HSE06-D3(BJ)//r2SCAN+rVV10 with a ωB97M-V cluster correction run on H-saturated Si(100)-2×1 (two H per dimer, one on each Si), reaction Si-H* + SiH2(NEt2)2 → Si-NEt2* + SiH3(NEt2) (ligand's swap with surface hydrogen), in-plane supercell area of 1.18 nm² (remark: not checked against measurements) finished: energy of adsorption of the unreacted species (exothermic taken as negative) = -0.75 eV, overall reaction energy ΔE (isolated reactants → isolated products) = 0.05 eV, pre-desorption reaction energy E_rxn (vs. separated reactants) = -0.52 eV, E_des of the gas-phase product = 0.57 eV
HSE06-D3(BJ)//r2SCAN+rVV10 run on otherwise H-covered 4H-SiC(11-20), reaction Si2H6(g) → SiH3* + SiH3* (dissociative adsorption; SiH3 goes to the Si atom and SiH3 to the C atom) at two bonded surface atoms (bare Si and bare C), 1.07 nm² cell (remark: not checked against measurements) finished: energy of adsorption of the unreacted species (exothermic taken as negative) = -0.85 eV, ΔE_rxn (separated reactants → product) = -2.83 eV